First-principles data

| Compound | System | Functional | Remark | ¹¹⁵In C_Q magnitude averaged over all sites [MHz] | Average absolute ¹¹⁵In NQCC (C_Q) across the 11 sites bonded to 5 O atoms [MHz] | Average absolute ¹¹⁵In NQCC (C_Q) across the 13 sites bonded to 6 O atoms [MHz] |
|---|---|---|---|---|---|---|
| amorphous mixed oxide of indium, gallium and zinc in the atomic proportions 2:1:3 | 24 In atoms, defect-free, quenched sample 4 | r²SCAN | such values missed their lab check, which had only other elements; a learned potential made the glass | 206 | 216 | 197 |